Simulation summary

Q: What does HSE give for MgInAlTe4 (space group I-4)?
A: The calculated E$_{g}$ is 2.18 eV.

Task: estimate the HSE result for Sr$_{4}$Zr$_{2}$TiO$_{8}$Se$_{2}$ (space group Pc, No. 7).
Answer: calculated E$_{g}$ 2.72 eV